formula	space group	method	static dielectric constant ε<sub>0</sub>
Ba<sub>2</sub>YAsO<sub>6</sub>	Fm-3m	DFT (r2SCAN)	18.9